First-principles data

MgN4Sr2W [Pmmn, orthorhombic] was studied in r2SCAN, where its electric field gradient V_zz at Sr equals 9.42 ×10²¹ V/m², its EFG asymmetry parameter η at the Sr site equals 0.79, its magnitude of e²qQ/h at the Sr site equals 69.5 MHz, its highest-frequency Sr NQR line equals 11.0 MHz, its electric field gradient V_zz at Mg equals -0.99 ×10²¹ V/m² and its EFG asymmetry parameter η at the Mg site equals 0.31.

KPPtS4 [I4/mcm, tetragonal] was studied in r²SCAN+rVV10, where its electric field gradient V_zz at S equals 16.0 ×10²¹ V/m², its EFG asymmetry parameter η at the S site equals 0.89, its magnitude of e²qQ/h at the S site equals 26.9 MHz and its highest-frequency S NQR line equals 15.1 MHz.

Within r2SCAN, FeCo2Ge2 [Pmma] is found to have an electric field gradient V_zz at Fe of -7.52 ×10²¹ V/m² and an EFG asymmetry parameter η at the Fe site of 0.99.

Within r²SCAN+U, F6FrInMn [Imma, orthorhombic] is found to have an electric field gradient V_zz at Fr of -1.17 ×10²¹ V/m², an EFG asymmetry parameter η at the Fr site of 0.66, an electric field gradient V_zz at Mn of -3.66 ×10²¹ V/m², an EFG asymmetry parameter η at the Mn site of 0.28, a magnitude of e²qQ/h at the Mn site of 29.2 MHz and a highest-frequency Mn NQR line of 8.63 MHz.

Within r²SCAN+rVV10, AuHgRbS2 [P2/c, monoclinic] is found to have an electric field gradient V_zz at Rb of 2.34 ×10²¹ V/m², an EFG asymmetry parameter η at the Rb site of 0.02, a magnitude of e²qQ/h at the Rb site of 7.57 MHz, a highest-frequency Rb NQR line of 3.78 MHz, an electric field gradient V_zz at S of -2.92 ×10²¹ V/m² and an EFG asymmetry parameter η at the S site of 0.72.

Within r2SCAN, lithium tungsten oxide [R-3, rhombohedral] is found to have an electric field gradient V_zz at W of 7.02 ×10²¹ V/m² and an EFG asymmetry parameter η at the W site of 0.62.

CoGa3Nd8 [P63mc, hexagonal] was studied in r2SCAN, where its electric field gradient V_zz at Co equals 1.56 ×10²¹ V/m², its EFG asymmetry parameter η at the Co site equals 0.00, its magnitude of e²qQ/h at the Co site equals 15.8 MHz, its highest-frequency Co NQR line equals 3.39 MHz, its electric field gradient V_zz at Ga equals 2.73 ×10²¹ V/m² and its EFG asymmetry parameter η at the Ga site equals 0.92.

F6HgSrZn [P-31c, trigonal] was studied in r2SCAN, where its electric field gradient V_zz at Sr equals 0.26 ×10²¹ V/m², its EFG asymmetry parameter η at the Sr site equals 0.00, its magnitude of e²qQ/h at the Sr site equals 1.93 MHz, its highest-frequency Sr NQR line equals 0.321 MHz, its electric field gradient V_zz at Zn equals 0.71 ×10²¹ V/m² and its EFG asymmetry parameter η at the Zn site equals 0.00.

CaInP [P4/nmm, tetragonal] was studied in r²SCAN+rVV10, where its electric field gradient V_zz at Ca equals 3.74 ×10²¹ V/m², its EFG asymmetry parameter η at the Ca site equals 0.00, its magnitude of e²qQ/h at the Ca site equals 3.69 MHz, its highest-frequency Ca NQR line equals 0.791 MHz, its electric field gradient V_zz at In equals -23.0 ×10²¹ V/m² and its EFG asymmetry parameter η at the In site equals 0.00.

Within r2SCAN, Mg6In5Al [Immm] is found to have an electric field gradient V_zz at Al of -0.76 ×10²¹ V/m², an EFG asymmetry parameter η at the Al site of 0.17, a magnitude of e²qQ/h at the Al site of 2.68 MHz and a highest-frequency Al NQR line of 0.800 MHz.

Within r2SCAN, MoSc [Imma, orthorhombic] is found to have an electric field gradient V_zz at Sc of -1.43 ×10²¹ V/m², an EFG asymmetry parameter η at the Sc site of 1, a magnitude of e²qQ/h at the Sc site of 7.63 MHz, a highest-frequency Sc NQR line of 1.46 MHz, an electric field gradient V_zz at Mo of 1.71 ×10²¹ V/m² and an EFG asymmetry parameter η at the Mo site of 0.57.

Within r²SCAN+rVV10, CsLiTe3U [Cmcm, orthorhombic] is found to have an electric field gradient V_zz at Cs of 3.85 ×10²¹ V/m², an EFG asymmetry parameter η at the Cs site of 0.00, a magnitude of e²qQ/h at the Cs site of 0.320 MHz, a highest-frequency Cs NQR line of 0.068 MHz, an electric field gradient V_zz at Li of -0.041 ×10²¹ V/m² and an EFG asymmetry parameter η at the Li site of 0.87.

Within r2SCAN, Cu2Te2Se [P-1] is found to have an electric field gradient V_zz at Se of 28.1 ×10²¹ V/m² and an EFG asymmetry parameter η at the Se site of 0.37.

C14H8O2 [P21/c, monoclinic] was studied in r²SCAN+rVV10, where its electric field gradient V_zz at O equals 16.1 ×10²¹ V/m², its EFG asymmetry parameter η at the O site equals 0.45, its magnitude of e²qQ/h at the O site equals 9.99 MHz and its highest-frequency O NQR line equals 2.89 MHz.

CoRhScTi [P4mm, tetragonal] was studied in r2SCAN, where its electric field gradient V_zz at Sc equals -1.26 ×10²¹ V/m², its EFG asymmetry parameter η at the Sc site equals 0.00, its magnitude of e²qQ/h at the Sc site equals 6.68 MHz, its highest-frequency Sc NQR line equals 1.43 MHz, its electric field gradient V_zz at Ti equals 0.23 ×10²¹ V/m² and its EFG asymmetry parameter η at the Ti site equals 0.00.

Within r2SCAN, pyrargyrite silver orthothioantimonite is found to have an electric field gradient V_zz at Ag of -15.7 ×10²¹ V/m², an EFG asymmetry parameter η at the Ag site of 0.68, an electric field gradient V_zz at Sb of -23.4 ×10²¹ V/m², an EFG asymmetry parameter η at the Sb site of 0.00, a magnitude of e²qQ/h at the Sb site of 307 MHz and a highest-frequency Sb NQR line of 92.2 MHz.